Computed values

Nb (niobium) (Im-3m, #229), coherent (112) twin boundary, after in-plane rigid-body translation from the ideal structure, 3% tensile strain normal to the plane, including work against the constant stress by r²SCAN (remark: rough) => excess volume per unit fault area, ΔV/A 0.02 angstrom
α-Al2O3 (R-3c), interstitial N, charge -1, atom: O with 1 N at 1.50 Å and 2 Al at 1.81 to 1.88 Å, 1.5 Å from the defect by HSE06 ΔSCF on r2SCAN geometries (remark: such values missed their lab check) => O 1s core-level shift (CLS) referenced to the ideal bulk crystal -0.75 eV
gas-phase reaction CH3F → CH3 + F by a collision-limit estimate on PBE0-D3(BJ) with Lindemann falloff (remark: not checked against measurements) => log k upper limit (base 10, k in s⁻¹) at 300 °C and 100 Pa N2 -27.5
CH/Ir(211) by RPBE//rev-vdW-DF2 (remark: the same calculation in rev-vdW-DF2 missed its lab check) => E_f (vs. CH4(g), H2(g)) 0.81 eV
the aqueous equilibrium [Zr(HPO4)(OH)2(H2O)3] + H3PO4 ⇌ [Zr(HPO4)(H2PO4)(OH)(H2O)4], ligand, in any protonation state: phosphate by r2SCAN-D4/SMD//B3LYP-D4 with no outer waters (remark: not checked against measurements, and ωB97M-V/SMD's mean absolute error on binding constants is 8.1 log units) => decadic logarithm of K_eq at 25 °C 7.9
α-cristobalite SiO2(101) with 4.9 single silanols per nm², Cl atom (in Cl4W; bonded to W; Cl-W 2.25 Å; one of 2 alike) of the adsorbed product of the step O-H* + WCl5 → O-WCl4* + HCl, coverage 0.61 per nm² by PBEsol ΔSCF on r2SCAN+rVV10 geometries (remark: its lab check passed, but had no case like this; the product may have lower forms; less sure, as electrons probably drifted into a level that the hole pulls down) => Cl 2p3/2 core-level binding energy (CLBE, from the surface's pre-adsorption vacuum level, aligned to one measured peak) 205.59 eV
HfO2 (hafnium oxide) (Pca21, #29), vacancy on the hafnium sublattice (V_{Hf}), overall spin moment 1 μB when the defect charge is -1, 0 μB when it is -2 by r²SCAN => mass-weighted atomic displacement between the relaxed -1 and -2 charge states 2.87 amu^½ Å, ΔR_max between charge states -1 and -2 0.23 angstrom
amorphous indium gallium oxide with an atomic In:Ga ratio of 3:1, O atom (bonded to 3 In and 1 Ga at 1.90 to 2.49 Å), melt-quench model no. 2, without defects by r2SCAN with semicore states (remark: such values missed their lab check; a learned potential made the glass; the sign means little, as η is near 1) => C_Q(¹⁷O) -2.37 MHz
gas-phase dissociative electron attachment e⁻ + YMe → Y + CH3⁻ by B2GP-PLYP-D3(BJ)//ωB97X-D3(BJ) (remark: not checked against measurements; an atom's spin-orbit lowering may be too small) => reaction threshold energy from thermochemistry at 0 K 2.90 eV
tetragonal rutile tin dioxide, silver-on-tin substitution (Ag_{Sn}), most stable geometry for each charge state by r²SCAN (remark: the supercell may bias an open shell's anisotropy; not checked against measurements) => linear strain dependence of the formation energy under in-plane biaxial tension on (001), defect charge -1, Fermi level pinned at the valence band edge -56 meV/%, strain sensitivity of the charged-state formation energy at the VBM, q = -1, uniaxial tensile stress along [100], signed per unit tensile strain -11 meV/%
(111) face of TiN with a complete NH adlayer in the bulk-continuation nitrogen sites, reaction N-H* + Ru(EtCp)2 → N-Ru(EtCp)* + EtCpH (Ru(EtCp)2 = bis(ethylcyclopentadienyl)ruthenium), cell footprint 0.93 nm², gas pressure set to 10 Pa by transition-state theory on rev-vdW-DF2//r2SCAN+rVV10 (remark: this method missed its lab check on sticking probabilities; a structure isn't fully relaxed; crowded by its periodic images; the path was followed in a higher electronic state) => Arrhenius activation energy of the reaction from the adsorbed state at 250 °C 2.99 eV, log10[k(250 °C)/s⁻¹] for the adsorbed precursor state reacting -15.1, log10 of the reverse rate constant in s⁻¹ at 250 °C 3.1, lg of the reactive collision probability at the surface at 250 °C -25.1
an adlayer of atomic Si on Si/Ti-terminated C54-TiSi2(131) (axes a < b < c), 1.11 nm² cell by rev-vdW-DF2 => eΦ at an adsorbate coverage of 17.2 per nm² 4.57 eV, mean atoms-in-molecules (Bader) net charge per adsorbate at 17.2 per square nanometre -0.09 e